Simulation summary

According to r²SCAN+rVV10, Sr6IrAu (space group C2/m, monoclinic) has a CIELAB lightness of 79, an a* value of 0.00, a b* (CIELAB color) of 9 and a colour coordinate C* (CIELAB) of 9.